Formula; Space group; Method; Result
YTl; No. 166; LDA; density of states within about 0.4 eV of the Fermi energy 0.653 states/eV per atom
TaMo; No. 221; SCAN; density of states within about 0.4 eV of the Fermi energy 0.636 states/eV per atom
Bi; No. 194; PBE; "density of states within about 0.4 eV of the Fermi energy 0.650 states/eV per atom; ΔE relative to R-3m 142.7 meV/atom"
CsCl-type ScCd; -; PBEsol; "density of states within about 0.4 eV of the Fermi energy 0.973 states/eV per atom; Voigt–Reuss–Hill shear modulus 36.28 GPa; VRH Young's modulus 93.98 GPa; elastic stiffness c11 97.01 GPa; elastic stiffness c12 66.28 GPa; elastic stiffness c44 63.67 GPa"